Calculated properties

monoclinic HfO2 [P21/c], Se on O's site, on the O site with 4 Hf neighbours at a mean 2.20 Å, net spin 0 μB at charge +6 and 1 μB at charge +5, in a metastable form at charge +6 | DFT (r2SCAN) (remark: it has rearranged away from the named sites; one charge is never the lowest (negative U); an unsure charge correction; one vibration describes it poorly; one charge would lose its carrier to a band; the host also self-traps holes; such barriers missed their lab check, and real ones can be far lower) | height of the crossing point above the initial-state minimum in the configuration coordinate diagram, hole capture at q = +5: 0.86 eV
β-silicon nitride [#176], Hg-on-Si substitution, net magnetization 1 μB (q = -1), 0 μB (q = -2) | hybrid DFT (HSE06) (remark: from an extrapolated curve; such barriers missed their lab check, and real ones can be far lower) | height of the crossing point above the initial-state minimum in the configuration coordinate diagram, hole capture at q = -2: 0.53 eV
alpha-gallium nitride, Ti-on-Ga substitution, net magnetization 0 μB (q = +1), 1 μB (q = 0) | DD-r2SCAN (remark: such barriers missed their lab check, and real ones can be far lower) | classical e⁻ capture barrier (CCD curve crossing, q_initial = +1): 0.01 eV | E_b (Marcus), electron capture, q = +1: 0.01 eV | height of the crossing point above the initial-state minimum in the configuration coordinate diagram, hole capture at q = 0: 2.18 eV | nonradiative hole capture barrier in the Marcus approximation, charge state 0 before capture: 2.00 eV
zincblende Si₀.₅Ge₀.₅, Cd-on-Si substitution, ordered alloy, total magnetic moment 1 μB for q = -1 and 0 μB for q = -2 | DFT (r2SCAN) (remark: less sure for a partly filled level; the carrier changes its orbital on the way; such barriers missed their lab check, and real ones can be far lower) | classical e⁻ capture barrier (CCD curve crossing, q_initial = -1): 0.25 eV | E_b (Marcus), electron capture, q = -1: 0.52 eV | nonradiative hole capture barrier in the Marcus approximation, charge state -2 before capture: 0.80 eV
monoclinic IGZO [#10], O vacancy neighboring a Li-on-Zn substitution, cation-ordered structure, O site coordinated by 3 In + 1 Zn, average distance 2.12 Å, total magnetic moment 0 μB for q = +1 and 1 μB for q = 0, metastable configuration for q = +1 | hybrid DFT (HSE06) (remark: one charge is never the lowest (negative U); from an extrapolated curve; such barriers missed their lab check, and real ones can be far lower) | classical e⁻ capture barrier (CCD curve crossing, q_initial = +1): 0.15 eV | E_b (Marcus), electron capture, q = +1: 0.16 eV | nonradiative hole capture barrier in the Marcus approximation, charge state 0 before capture: 1.02 eV
diamond (carbon), substitutional As dopant, net magnetization 0 μB (q = +1), 1 μB (q = 0) | hybrid DFT (HSE06) (remark: from an extrapolated curve; such barriers missed their lab check, and real ones can be far lower) | classical e⁻ capture barrier (CCD curve crossing, q_initial = +1): 0.07 eV
α-quartz silica, As-on-O substitution, net magnetization 0 μB (q = +3), 1 μB (q = +2) | hybrid DFT (HSE06) (remark: it has rearranged away from the named sites; an unsure charge correction; a lower state was found; such barriers missed their lab check, and real ones can be far lower) | height of the crossing point above the initial-state minimum in the configuration coordinate diagram, hole capture at q = +2: 0.04 eV | nonradiative hole capture barrier in the Marcus approximation, charge state +2 before capture: 0.05 eV
diamond cubic silicon, Sn-vacancy complex, net magnetization 1 μB (q = -1), 0 μB (q = -2) | HISS (remark: it has rearranged away from the named sites; such barriers missed their lab check, and real ones can be far lower) | classical e⁻ capture barrier (CCD curve crossing, q_initial = -1): 0.18 eV | E_b (Marcus), electron capture, q = -1: 0.19 eV
w-aluminum nitride, H interstitial, net magnetization 0 μB (q = +1), 1 μB (q = 0), metastable geometry for q = 0 | hybrid DFT (HSE06) (remark: one charge is never the lowest (negative U); from an extrapolated curve; such barriers missed their lab check, and real ones can be far lower) | classical e⁻ capture barrier (CCD curve crossing, q_initial = +1): 0.15 eV | E_b (Marcus), electron capture, q = +1: 0.16 eV | nonradiative hole capture barrier in the Marcus approximation, charge state 0 before capture: 1.95 eV
4H-silicon carbide, Pt-on-Si substitution, at the h site of Si, total magnetic moment 2 μ_B for q = 0 and 3 μ_B for q = -1 | hybrid DFT (HSE06) (remark: the spin is unsure; from an extrapolated curve; such barriers missed their lab check, and real ones can be far lower) | height of the crossing point above the initial-state minimum in the configuration coordinate diagram, hole capture at q = -1: 2.15 eV
α-aluminum oxide [#167], Cr-on-Al substitution, net magnetization 2 μB (q = +1), 3 μB (q = 0) | DD-r2SCAN (remark: such barriers missed their lab check, and real ones can be far lower) | height of the crossing point above the initial-state minimum in the configuration coordinate diagram, hole capture at q = 0: 0.14 eV | nonradiative hole capture barrier in the Marcus approximation, charge state 0 before capture: 0.11 eV
CuAu-I ordered In₀.₅Ga₀.₅As, Pt-on-Ga substitution, net magnetization 1 μB (q = 0), 0 μB (q = -1) | DFT (r2SCAN) (remark: one charge would lose its carrier to a band; such barriers missed their lab check, and real ones can be far lower) | classical e⁻ capture barrier (CCD curve crossing, q_initial = 0): 0.10 eV | E_b (Marcus), electron capture, q = 0: 0.10 eV | nonradiative hole capture barrier in the Marcus approximation, charge state -1 before capture: 0.15 eV